When thermal ALD of NiAl on Al-terminated NiAl(100) from Ni(dmap)2, then Al(C2H5)3 (doses: 10 Pa for 2 s then 100 Pa for 10 s, with 5 s purges, dmap: 1-dimethylamino-2-propoxide) is calculated with a mean-field microkinetic model on RPBE//rev-vdW-DF2 (worse than guessing on published processes) (remark: this model missed its lab check; growth from the precursor alone may be false; the precursor already loosens a ligand as it lands; the model has no sink for the precursor's carbon, so any that stays limits growth; saturation is unsure, as dense layers rebuild the surface; self-limited growth, off the film's composition, with solid C favoured), the net Al atom uptake per ALD cycle at 100 °C is 0.032 atoms/nm² and the net Ni atom uptake per ALD cycle at 100 °C is 1.4 atoms/nm².